Relaxed structures from a DFT study of the gas-phase oxidative addition Ir(Me-amd)(CO)2 + N2H4 → Ir(Me-amd)(NH2)2(CO)2; Me-amd: N,N'-dimethylacetamidinate

They can include metastable forms and fragments. Learned potentials proposed many of the starting structures.

A free molecule (6 C, 13 H, 1 Ir, 4 N and 2 O atoms, singlet), relaxed in ωB97X-D3(BJ):
26
pbc="F F F"
Ir 1.051 -0.278 -0.709
C -1.363 1.868 -0.904
H -0.683 2.337 -1.628
H -1.394 2.506 -0.002
H -2.376 1.835 -1.343
N -0.857 0.547 -0.624
C -1.258 -0.261 0.344
C -2.436 -0.008 1.234
H -3.179 0.624 0.731
H -2.086 0.515 2.138
H -2.913 -0.948 1.542
N -0.413 -1.281 0.446
C -0.28 -2.092 1.631
H -1.26 -2.342 2.071
H 0.323 -1.574 2.399
H 0.222 -3.038 1.373
C 2.686 -1.158 -0.454
O 3.688 -1.67 -0.258
C 0.595 -1.219 -2.319
O 0.315 -1.748 -3.287
N 1.854 1.294 -1.759
H 2.338 1.017 -2.608
H 2.566 1.741 -1.188
N 1.336 0.812 1.012
H 1.252 1.794 0.762
H 2.271 0.726 1.4

The reactants' complex (6 C, 13 H, 1 Ir, 4 N and 2 O atoms, singlet), relaxed in ωB97X-D3(BJ):
26
pbc="F F F"
Ir -0.915 1.039 -1.422
C -2.348 -0.714 0.947
H -2.553 -0.598 2.024
H -1.917 -1.717 0.776
H -3.311 -0.658 0.421
N -1.486 0.336 0.452
C -0.321 0.674 0.998
C 0.229 0.165 2.292
H 0.711 0.979 2.853
H 0.994 -0.591 2.057
H -0.55 -0.293 2.913
N 0.328 1.501 0.18
C 1.711 1.877 0.366
H 1.983 2.625 -0.392
H 1.876 2.335 1.356
H 2.392 1.013 0.265
C -2.263 0.399 -2.529
O -3.109 -0.022 -3.18
C -0.022 1.79 -2.868
O 0.571 2.251 -3.736
N 0.591 -2.183 -0.701
H 0.698 -2.783 -1.515
H 0.136 -1.328 -1.013
N 1.854 -1.821 -0.144
H 2.153 -2.579 0.458
H 2.566 -1.698 -0.859
